Calculations on a Ga atom (bonded to 4 O; to 6 O without the defect; 2.09 Å from the defect) at an O vacancy (charge +2; the missing O was bonded to 2 Ga and 1 Zn; nearest metals Ga at 1.8 Å, Zn at 2.0 Å, Ga at 2.1 Å, Ga at 3.3 Å and Ga at 3.7 Å) in amorphous InGaZnO4 of low density (5.53 g/cm³) with HSE06 on r²SCAN geometries (remark: such values missed their lab check; a learned potential made the glass) yield a C_Q(⁷¹Ga) of 20.5 MHz.